DFT results

Task: estimate the GGA-PBEsol result for orthorhombic Au$_{3}$Ag$_{3}$Sn$_{2}$ in Pmm2.
Answer: longest distance from Sn to its first shell of neighbours 3.060 Å

Q: What does r²SCAN give for Ag3Cu3Sn2 in Pmm2 (+2% biaxial strain in the (001) plane)?
A: The longest distance from Sn to its first shell of neighbours is 3.083 Å and the strain normal to the (001) plane is -2.298 %.

Q: What does r2SCAN+rVV10 give for SnReS4 in P2/m (at 6 GPa)?
A: The longest distance from Sn to its first shell of neighbours is 2.565 Å and the change in volume is -10.11 %.

Task: estimate the rev-vdW-DF2 result for a sheet of SnGeSe2 (+3.6% biaxial strain in its plane) (remark: doubtful).
Answer: longest distance from Sn to its first shell of neighbours 2.813 Å

Task: estimate the GGA-PBE result for orthorhombic SnGe$_{2}$O$_{6}$ in C222.
Answer: longest distance from Sn to its first shell of neighbours 1.949 Å

Q: What does GGA-PBEsol give for SnGe9 in Imm2 (at 4 GPa)?
A: The longest distance from Sn to its first shell of neighbours is 2.584 Å and the change in volume is -5.331 %.

Q: What does r²SCAN give for orthorhombic Sn$_{2}$CSi$_{5}$ in Cmm2 (4 GPa)?
A: The longest distance from Sn to its first shell of neighbours is 2.514 Å and the change in volume is -3.992 %.

Q: What does GGA-PBE give for orthorhombic Sn$_{3}$Ge$_{3}$Si$_{4}$ in Imm2 ((100) in-plane biaxial strain of +1.2%)?
A: The longest distance from Sn to its first shell of neighbours is 2.666 Å and the strain normal to the (100) plane is -0.624 %.

Task: estimate the GGA-PBEsol result for monoclinic SnGe$_{2}$ in C2/m ((001) in-plane biaxial strain of +1%).
Answer: longest distance from Sn to its first shell of neighbours 2.832 Å and strain normal to the (001) plane -0.722 %

Q: What does GGA-PBE give for Sn2S3Se in Ima2?
A: The longest distance from Sn to its first shell of neighbours is 2.720 Å.